anatase-type tin dioxide [I41/amd], -4.5% biaxial strain in the (100) plane by GW (G0W0@PBE) => computed electronic band gap 3.87 eV; vs measured: unstrained SnO2 (rutile, P42/mnm): band gap = 3.5 eV
CsSi (cesium monosilicide) [I41/acd], +2.25% biaxial strain in the (100) plane by MACE-MPA-0 (machine-learned potential) => E_strain 2.972 meV per atom, mean in-plane stress (negative in compression) 0.520 GPa
orthorhombic copper germanium selenide, -1.5% biaxial strain in the (001) plane, other dimensions held by PBE+D3 => density of states within about 0.2 eV of the Fermi energy 0.133 states/eV per atom
AlGa5N6 [Cm] by PET-OMAD-S (machine-learned potential) => incompressibility 185 GPa
2H-ScCuO2 [P63/mmc], +1.6% biaxial strain in the (0001) plane, other dimensions held by PET-OMat-S (machine-learned potential) => E_strain 5.622 meV per atom, mean in-plane stress (negative in compression) 4.137 GPa
ZrN [P63/mmc], -3% uniaxial strain along [1-100] by PBE => minimum optical phonon frequency ω_min at the Γ point (imaginary modes negative) 168.9 1/cm
Li3AuMn2O4 [Fddd] by PBE+U => cell volume per atom 12.3 Å3/atom
2H-tungsten ditelluride [P63/mmc], +1.6% biaxial strain in the (0001) plane by HSE06@PBE => computed electronic band gap 1.13 eV; vs measured: WTe2 (1T'): band gap = 0.06 eV (monolayer, film, epitaxial, approximate, spin-orbit gap, STS and ARPES)
CsRb3Se6 [Cm], -1.5% biaxial strain in the (001) plane by PBEsol => longest Rb–neighbour distance in the first coordination sphere 3.918 Å, out-of-plane strain normal to (001) 1.336 %
GeSiO4 [P21] by PBEsol => computed electronic band gap 4.42 eV
SnSi3O8 [Cmmm] by SevenNet-l3i5+D3(BJ) (machine-learned potential) => relative energy E_rel (reference: Immm ordering) -13.29 meV per atom
PbCuO2 [P4/mmm] by PBEsol => density of states within about 0.2 eV of the Fermi energy 0.343 states/eV per atom, average v_F 4.577 10⁵ m/s, Voigt–Reuss–Hill shear modulus 49.32 GPa, Young's modulus (Voigt–Reuss–Hill average) 130.7 GPa, stiffness matrix element C11 242.2 GPa, stiffness matrix element C12 132.6 GPa